DFT results

A neutral In-on-Ga antisite (site 2 of 3) in InGa5P6 in P2 (24-atom cell, from the pure elements) was studied in r2SCAN meta-GGA, where its energy of formation equals 0.44 eV. A neutral O monovacancy in a sheet of LaOAt (24-atom supercell, referenced to the pure elements) was studied in optPBE-vdW (remark: doubtful: it includes the strain energy of another functional's geometry), where its energy of formation equals 6.88 eV.